Formula, Space group, Case, Method, Remark, Result
Hf2InS, R3m, -, r²SCAN+rVV10, -, DOS near EF (about ±0.2 eV) 0.529 states/eV per atom; Fermi velocity averaged over the Fermi surface 3.415 10⁵ m/s
NbVFe, Imma, keeping the NbMnFe lattice, r2SCAN meta-GGA, -, DOS near EF (about ±0.2 eV) 1.110 states/eV per atom
ZrTiGe, I4/mmm, -, r²SCAN+rVV10, -, DOS near EF (about ±0.2 eV) 0.938 states/eV per atom
PtIn6, P4/mmm, -, DFT-LDA, doubtful, DOS near EF (about ±0.2 eV) 0.495 states/eV per atom
WRu2Ge, P4/mmm, -, WC, -, DOS near EF (about ±0.2 eV) 0.701 states/eV per atom; Fermi velocity averaged over the Fermi surface 4.787 10⁵ m/s
CoCuAl2, P4/mmm, -, LDA+SOC, -, DOS near EF (about ±0.2 eV) 0.548 states/eV per atom; highest spin magnetic moment among all atomic sites 0.001 μ_B
AgCuO2, Pmmm, -, DFT-LDA, -, "DOS near EF (about ±0.2 eV) 0.489 states/eV per atom; Fermi velocity averaged over the Fermi surface 3.449 10⁵ m/s; free-carrier plasma energy averaged over all directions 3.721 eV; product of resistivity and electron mean free path, averaged over directions 13.41 10⁻¹⁶ Ω m²"
Hf4Al, I4/m, -, WC, -, DOS near EF (about ±0.2 eV) 1.206 states/eV per atom
CaAg2Ge2, I4/mmm, -, optB88-vdW, -, DOS near EF (about ±0.2 eV) 0.295 states/eV per atom
MoAl, Pmma, -, HSE06 hybrid DFT, -, DOS near EF (about ±0.2 eV) 0.475 states/eV per atom; Fermi velocity averaged over the Fermi surface 5.471 10⁵ m/s
PtNi4, I4/m, -, HSE06 hybrid DFT, -, DOS near EF (about ±0.2 eV) 0.386 states/eV per atom; electron spin polarization in an energy window around EF -43.51 %; highest spin magnetic moment among all atomic sites 0.992 μ_B
ScTiP2, I41/amd, -, MVS, -, DOS near EF (about ±0.2 eV) 0.422 states/eV per atom
Nb5Hf, C2/m, -1% uniaxial deformation along [100], r²SCAN+SOC, -, DOS near EF (about ±0.2 eV) 1.400 states/eV per atom
Hf2C, R-3m, -, DFT-LDA, -, DOS near EF (about ±0.2 eV) 0.509 states/eV per atom; Fermi velocity averaged over the Fermi surface 4.100 10⁵ m/s
C15 ZrCo2, Fd-3m, +1.6% uniaxial strain along [001], MS2, -, DOS near EF (about ±0.2 eV) 1.257 states/eV per atom; energy relative to the unstrained structure 2.264 meV/atom; tension-positive uniaxial stress 3.451 GPa
Pt7Ag, Fm-3m, -, MS2, -, DOS near EF (about ±0.2 eV) 1.250 states/eV per atom
Au2AgIn, I-4m2, -, HSE06 hybrid DFT, -, DOS near EF (about ±0.2 eV) 0.251 states/eV per atom; Fermi velocity averaged over the Fermi surface 12.49 10⁵ m/s
Mg4AlSn, P4/mmm, -, rVV10, -, DOS near EF (about ±0.2 eV) 0.370 states/eV per atom
RhNiCuSn, F-43m, keeping the RhNiCuGa lattice, DFT (PBEsol), doubtful, DOS near EF (about ±0.2 eV) 0.531 states/eV per atom; highest spin magnetic moment among all atomic sites 0.000 μ_B
Sc2RuPd, P4/mmm, -, WC, -, DOS near EF (about ±0.2 eV) 0.308 states/eV per atom
K2CdF6, Fm-3m, on the lattice of Rb2CdF6, HSE06 hybrid DFT, "doubtful: a missing or small moment may come from starting with too little spin, or none", DOS near EF (about ±0.2 eV) 0.935 states/eV per atom
TaWNiCu, Pmmm, -, DFT-LDA, -, DOS near EF (about ±0.2 eV) 0.770 states/eV per atom; Fermi velocity averaged over the Fermi surface 3.866 10⁵ m/s
CoTeI, Pmmn, at 3 GPa, HSE06 hybrid DFT, -, DOS near EF (about ±0.2 eV) 0.199 states/eV per atom
TiFe2Ga, Fm-3m, -, MS2, -, DOS near EF (about ±0.2 eV) 0.949 states/eV per atom; Fermi velocity averaged over the Fermi surface 1.930 10⁵ m/s; electron spin polarization in an energy window around EF -72.36 %; highest spin magnetic moment among all atomic sites 0.523 μ_B